First-principles data

| compound | space group | case | functional | remark | surface energy per unit area [J m⁻²] |
|---|---|---|---|---|---|
| rhombohedral CaBaF2 | R-3m, No. 166 | (10-10)-oriented surface, 7.5 Å thick film | r2SCAN meta-GGA | - | 0.54 |
| monoclinic Zr3Hf2ScN6 | C2/m, No. 12 | (010)-oriented surface, 14.4 Å thick film | HISS | doubtful: it includes the strain energy of another functional's geometry | 3.22 |
| monoclinic Al2Cu3Ag2 | C2/m, No. 12 | (001)-oriented surface, 13.8 Å thick film | DFT (PBEsol) | - | 1.25 |
| orthorhombic Ga3In2As3Sb2 | Imm2, No. 44 | (100)-oriented surface, 4.2 Å thick film | PET-OMat-S+D3(BJ) (machine-learned potential) | - | 0.54 |
| tetragonal Ga2Co3V | P4/mmm, No. 123 | (110)-oriented surface, 7.6 Å thick film | HSE06 hybrid DFT | doubtful: it includes the strain energy of another functional's geometry | 2.15 |
| Na2CrF4 | P21/c | (010) surface, 9.4 Å film | MACE-MPA-0 (machine-learned potential) | - | 0.40 |
| orthorhombic Ti3Ge | Cmcm, No. 63 | (100)-oriented surface, 9.0 Å thick film | WC | doubtful: it includes the strain energy of another functional's geometry | 2.41 |
| Ta3IrRh2 | P4/mmm | (101) surface, 5.5 Å film | r2SCAN meta-GGA | - | 2.85 |